First-principles data

When In$_{2}$B$_{2}$N$_{3}$As (space group P3m1) is calculated with OFR2 (remark: doubtful), the density of states within about 0.2 eV of the Fermi level is 0.421 states/eV per atom.